DFT results

With TM, we obtain for the (110) surface of Hf2RhAu3 in P4mm (9.8 Å film) a work function Φ of 4.61 eV.

With PBEsol, we obtain for the neutral point defect V_Br in a sheet of yttrium(III) bromide (YBr3) (supercell size: 32 atoms) (remark: doubtful: the cell's symmetry or starting geometry may have kept it from a lower structure) a work function Φ of 3.53 eV.

Calculations on a (100) film of Nb4SiBi2 (about 10 Å thick (on the ordered crystal's own axes)) with r2SCAN yield a work function Φ of 4.25 eV.

Calculations on a (11-20)-oriented VZrCN surface in R-3m, No. 166 (6.2-Å-thick slab) with LDA yield a work function Φ of 3.83 eV.

With PBEsol, we obtain for a (101)-oriented ordered ScIn0.8Ga0.2 surface in P4/mmm, No. 123 (9.4-Å-thick slab) a work function Φ of 3.57 eV.

Calculations on the (100) surface of AuAg2Sn in I-4m2 (4.3 Å film) with r²SCAN+rVV10 yield a work function Φ of 4.30 eV.

With r²SCAN+SOC, we obtain for a (100)-oriented Ir2PdSi2 surface in P4/mbm, No. 127 (17.5-Å-thick slab) a work function Φ of 5.05 eV.

Calculations on the (001) surface of plutonium antimonide (PuSb) in Fm-3m, No. 225 (15.4-Å-thick slab) with r2SCAN yield a work function Φ of 4.10 eV.

With HSE06, we obtain for a slab model of the (100) surface of IrNi3B2 (slab thickness ca. 11 Å, Miller indices {111} referred to the underlying cubic lattice) a work function Φ of 5.24 eV.

With PBEsol, we obtain for a (110)-oriented half-Heusler TaCoSn surface in F-43m, No. 216 (6.2-Å-thick slab) a work function Φ of 4.57 eV.

Calculations on a (010)-oriented ordered ScPtGa1.5Al0.5 surface in Cm, No. 8 (8.4-Å-thick slab) with PBEsol yield a work function Φ of 4.45 eV.

With r²SCAN+D3(BJ), we obtain for a (110)-oriented Zr2Al3 surface in P4/m, No. 83 (4.7-Å-thick slab) a work function Φ of 3.60 eV.

Calculations on a (10-10)-oriented TiNi3Zn2 surface in P-3m1, No. 164 (10.6-Å-thick slab) with BEEF-vdW yield a work function Φ of 4.14 eV.

With HISS, we obtain for the (11-20) surface of Ag2CuAl2 in R3m (8.6 Å film) a work function Φ of 4.07 eV.

Calculations on a (110)-oriented Sc3BC3 surface in P4/mmm, No. 123 (4.7-Å-thick slab) with PBEsol yield a work function Φ of 3.67 eV.

Calculations on a (11-20)-oriented Co2PtTe6 surface in P-31m, No. 162 (6.7-Å-thick slab) with r2SCAN yield a work function Φ of 5.08 eV.

With PBEsol, we obtain for a (100)-oriented BaSr2RhO5 surface in Immm, No. 71 (7.6-Å-thick slab) a work function Φ of 2.95 eV.

With HSEsol, we obtain for a slab model of the (0001) surface of Mg2Sc3Pd4 (thickness ≈ 9 Å, indices referred to the ordered cell, Y substituted for the outermost Sc) a work function Φ of 2.64 eV.

Calculations on the (100) surface of Sr2CuO2ClI in I4mm (4.0 Å film) with HISS yield a work function Φ of 5.55 eV.

Calculations on the point defect Zn_As in a sheet of AsP (1 in every 16 substituted) with HSE06 (remark: doubtful: a missing or small moment may come from starting with too little spin, or none) yield a work function Φ of 5.74 eV.

With HSEsol, we obtain for a (110) film of MgYAuAg (about 7 Å thick, with In for the outermost Ag) a work function Φ of 3.88 eV.

With r2SCAN, we obtain for the (10-10) surface of NbMnAs in P-62m (22.3 Å film) (remark: not the ground state; doubtful) a work function Φ of 4.06 eV.

With PBEsol, we obtain for the (010) surface of TaAu5 in Amm2 (5.6 Å film) (remark: doubtful: the cells may differ in a second way, such as a distortion that only some of them made, so their differences needn't come from the stated change) a work function Φ of 5.10 eV.

With r2SCAN, we obtain for a (100)-oriented Y3PSb2 surface in I4/mmm, No. 139 (10.5-Å-thick slab) a work function Φ of 3.88 eV.

With rVV10, we obtain for a freestanding sheet of HfTaSe2Te2 in C2/m, No. 12 (1L) (remark: doubtful) a work function Φ of 4.81 eV.

Calculations on a slab model of the (110) surface of MgTiZn2 (~9 Å thick, outermost Mg replaced by Al) with PBEsol yield a work function Φ of 4.55 eV.

Calculations on the (001) surface of padmaite (PdBiSe) (12.8-Å-thick slab) with r2SCAN yield a work function Φ of 4.57 eV.

With HSE06, we obtain for a (010)-oriented LaYCo2 surface in Amm2, No. 38 (8.0-Å-thick slab) a work function Φ of 2.90 eV.

With v2-sregTM, we obtain for a slab model of the (10-10) surface of MgSc3In2 (t_film ≈ 9 Å, surface ∥ parent {211}_cubic, outermost In → Pb) a work function Φ of 3.62 eV.

Calculations on the (100) surface of PdAg3 in Pmmn (4.7 Å film) with PBEsol yield a work function Φ of 4.89 eV.

Calculations on a slab model of the (001) surface of Hf2Ta3 (slab thickness ca. 9 Å, Miller indices {433} referred to the underlying cubic lattice) with vdW-DF2 yield a work function Φ of 3.20 eV.

With LDA, we obtain for a freestanding sheet of ZrVSnSe6 in Cm, No. 8 (1L) a work function Φ of 5.68 eV.